{"compound": "a-InGaZnO4 terminated by OH at an areal density of 6.9 nm⁻²", "system": "band of the O-H stretch of weakly hydrogen-bonded OH bonded to two Zn (one mode per cell) at the reacting site after the step O-AlCl2* + H2O → O-AlCl(OH)* + HCl (earlier: AlCl3 monomer binds at O-H and loses Cl as HCl), lateral cell size 1.2 nm²", "method": "r2SCAN+rVV10", "remark": "one small patch, and a learned potential made the glass; the product may have lower forms", "mean length of the stretching bonds [Å]": 0.966, "hydrogen-bond length from H to O [Å]": 2.30}
{"compound": "otherwise H-covered Si(110)", "system": "band of the symmetric C-H stretch of CH3 bonded to Ga (mixed with the symmetric C-H stretch of CH3 bonded to Si; 2 modes per cell) at the reacting site after the step Ga(CH3)3(g) → Ga(CH3)2* + CH3* (at two bonded surface atoms (bare Si and bare Si)), 1.3 nm² cell", "method": "GGA-PBEsol", "remark": "the product may have lower forms", "mean length of the stretching bonds [Å]": 1.104}
{"compound": "β-Si3N4(0001) with 6.0 NH2 and 6.0 NH per nm²", "system": "band of the antisymmetric N-H stretch of weakly hydrogen-bonded NH2 bonded to Si (one mode per cell) at the reacting site after the step N-H* + RuCp2 → N-Ru(C5H5)* + CpH, 1.5 nm² cell", "method": "r2SCAN+rVV10", "remark": "the product may have lower forms", "mean length of the stretching bonds [Å]": 1.010, "Cartesian force constant between the bond's two atoms (along the bond) [eV/Å²]": 41.9, "hydrogen-bond length from H to N [Å]": 2.21}
{"compound": "adsorbate-free Ir(111)", "system": "band of the symmetric Mo-O stretch of O bonded to Ir and Mo (one mode per cell) at the reacting site after the step MoO2Cl2 → MoO2Cl* + Cl*, lateral cell size 1.0 nm²", "method": "GGA-PBEsol", "remark": "the product may have lower forms", "mean length of the stretching bonds [Å]": 1.773}
{"compound": "α-cristobalite SiO2(101) with 4.9 single silanols per nm²", "system": "band of the O-C stretch of CH3 bonded to O (the 3rd highest in wavenumber of 3 such; one mode per cell) at the reacting site before the step O-Hf(OMe)3* + H2S → O-Hf(OMe)2(SH)* + MeOH (earlier: Hf(OMe)4 monomer binds at O-H and loses OMe as MeOH), 1.6 nm² cell", "method": "GGA-PBEsol", "mean length of the stretching bonds [Å]": 1.422}
{"compound": "adsorbate-free Ru(0001)", "system": "band of the antisymmetric C-H stretch of CH3 bonded to three Ru (2 modes per cell) at the reacting site after the step OMe* → O* + CH3* (earlier: OMe is adsorbed alone), lateral cell size 1.0 nm²", "method": "GGA-PBEsol", "remark": "the product may have lower forms", "mean length of the stretching bonds [Å]": 1.133}
{"compound": "hydroxyl-covered (0001) face of alpha-Al2O3 with 15.3 bridged OH groups/nm²", "system": "band of the C-C stretch of CH2 bonded to C and Ru (mixed with the umbrella of CH3 bonded to C; scissor of CH2 bonded to C and Ru; the higher in wavenumber of 2 such; one mode per cell) at the reacting site after the step Ru(dmbd)(CO)3 → Ru(dmbd)(CO)2* + CO (dmbd = 2,3-dimethylbutadiene), lateral cell size 1.4 nm²", "method": "GGA-PBEsol", "remark": "the product may have lower forms", "mean length of the stretching bonds [Å]": 1.440}
{"compound": "adsorbate-free Mo(110)", "system": "band of the Mo-C stretch of C bonded to three Mo and O (one mode per cell) at the reacting site after the step Ru(dmbd)(CO)3 → Ru(dmbd)(CO)2* + CO* (dmbd = 2,3-dimethylbutadiene), lateral cell size 1.1 nm²", "method": "GGA-PBEsol", "remark": "the product may have lower forms", "mean length of the stretching bonds [Å]": 2.145}
{"compound": "bare Co(0001)", "system": "band of the Co-C stretch of CH bonded to two C and Co (mixed with the motion of the slab's own bonds; one mode per cell) at the reacting site after the step aniline → NHPh* + H* (aniline dissociates at a bond to H), 0.8 nm² cell", "method": "r2SCAN+rVV10", "remark": "the product may have lower forms", "mean length of the stretching bonds [Å]": 2.035, "Cartesian force constant between the bond's two atoms (along the bond) [eV/Å²]": 5.3, "share of the named motion in the band [%]": 20}
{"compound": "bare GaN(10-10)", "system": "band of the antisymmetric N-C stretch of CH3 bonded to N (mixed with the rock of CH3 bonded to N; the higher in wavenumber of 2 such; 2 modes per cell) at the reacting site after the step Hf(NMe2)4 → Hf(NMe2)3* + NMe2*, lateral cell size 1.0 nm²", "method": "rev-vdW-DF2", "remark": "the product may have lower forms", "mean length of the stretching bonds [Å]": 1.473}
{"compound": "adsorbate-free Al(111)", "system": "band of the Al-Si stretch of Si bonded to Al and three C (mixed with the motion of the slab's own bonds; one mode per cell) at the reacting site after the step SiMe3(NMe2) → SiMe3* + NMe2*, lateral cell size 1.1 nm²", "method": "r2SCAN+rVV10", "remark": "the product may have lower forms", "mean length of the stretching bonds [Å]": 2.540, "Cartesian force constant between the bond's two atoms (along the bond) [eV/Å²]": 4.1, "share of the named motion in the band [%]": 70}
{"compound": "OH-covered monoclinic HfO2(-111) (2.3 terminal OH nm⁻², 2.3 bridging OH nm⁻²)", "system": "band of the Hf-O stretch of OH bonded to two Hf (the lower in wavenumber of 2 such; one mode per cell) at the reacting site before the step O-HfCl3* + H2O → O-HfCl2(OH)* + HCl (earlier: HfCl4 binds at O-H and loses Cl as HCl), lateral cell size 1.3 nm²", "method": "rev-vdW-DF2", "mean length of the stretching bonds [Å]": 2.159}